Computed values

Q: What does derived from a search for surface states (r2SCAN) give for orthorhombic MgSiN₂ (space group Pna2₁) (remark: may differ on a face or cut of like energy)?
A: The surface-to-bulk band gap ratio (semilocal DFT) is 57 %.

Q: What does derived from a search for surface states (r2SCAN) give for GaAlAs₂ (space group P6₃mc) (remark: may differ on a face or cut of like energy)?
A: The surface-to-bulk band gap ratio (semilocal DFT) is 100 %.

Task: estimate the derived from a search for surface states (r2SCAN) result for CuGaW₂O₈ (space group P2/c).
Answer: surface-to-bulk band gap ratio (semilocal DFT) 100 %

Task: estimate the derived from a search for surface states (r2SCAN+rVV10) result for TlGeCl₃ (space group Pna2₁) (remark: may differ on a face or cut of like energy).
Answer: surface-to-bulk band gap ratio (semilocal DFT) 97 %